| compound | case | functional | remark | ⁷³Ge Fermi contact hyperfine interaction [MHz] | b(⁷³Ge) (hyperfine tensor with A∥ = a + 2b) [MHz] |
|---|---|---|---|---|---|
| Ge | S-Al pair (SGe–AlGe), at the measured lattice, charge 0, spin 1/2, about C3v symmetry, nucleus: Ge with 4 Ge at 2.45 Å, 7.92 Å from the atom with the most spin, mean of 6 alike | DD-PBE0 on HSE06 geometries | the cell is far too small for this state; sensitive to the k-mesh; the isotropic part lacks core polarization | -12.4 | -0.23 |
| argutite (GeO2) | vacancy-Si pair (VO–SiGe), charge +1, spin 1/2, about C2v symmetry, nucleus: Ge with 6 O at 1.87 to 1.91 Å, 3.42 Å from the atom with the most spin, mean of 4 alike | DD-PBE0 on HSE06 geometries | this charge is never the stable one; the isotropic part lacks core polarization | -11.1 | -0.30 |